First-principles data

compound & system & method & remark & result \\
\hline
bare Ta(110) slab & B atom (in BH2; bonded to 2 H, and to 4 Ta of the surface) of the adsorbed product of the step BH3 → BH2* + H*, coverage 0.81 × 10¹⁴ cm⁻² & PBEsol ΔSCF on r2SCAN+rVV10 geometries & its lab check passed, but had no case like this; the product may have lower forms & binding energy of the B 1s photoemission line (zero at the Fermi level, calibrated using one measured line) 188.04 eV \\
OH-terminated α-cristobalite SiO$_2$(101) bearing 4.9 single Si–OH groups per square nanometer & B atom (in C4H10BO2; bonded to 2 O, and to O of the surface) of the adsorbed product of the step O-H* + B(OEt)3 → O-B(OEt)2* + EtOH, coverage 0.61 × 10¹⁴ cm⁻² & HSE06 ΔSCF on r2SCAN+rVV10 geometries & its lab check passed, but had no case like this; the product may have lower forms & BE(B 1s) relative to E$_{vac}$ of the surface prior to adsorption (single-line experimental calibration) 198.20 eV \\
monoclinic HfO$_2$(001) hydroxylated to 7.6 bridged OH groups/nm² & B atom (in B2H6; bonded to 4 H) of reacted B2H6 (rearranged), coverage 0.95 × 10¹⁴ cm⁻² & PBEsol ΔSCF on r2SCAN+rVV10 geometries & its lab check passed, but had no case like this; other products may be lower & BE(B 1s) relative to E$_{vac}$ of the surface prior to adsorption (single-line experimental calibration) 193.81 eV \\
fully NH-covered TiN(111), with NH on the N sites that continue the bulk lattice & B atom (bonded to 3 F, and to N of the surface) of intact adsorbed BF3, coverage 1.08 × 10¹⁴ cm⁻² & RPBE ΔSCF on r2SCAN+rVV10 geometries & its lab check passed, but had no case like this; an idealized termination & binding energy of the B 1s photoemission line (zero at the Fermi level, calibrated using one measured line) 193.30 eV \\